1. CaZn₂GaAl (I-4m2): GGA-PBEsol formation energy -0.33 eV/atom
2. TiRu₃O₈ (P2/m), neutral O vacancy (VO) (site 1 of 4), supercell of 48 atoms: GGA-PBEsol density of states within about 0.4 eV of the Fermi level 0.639 states/eV per atom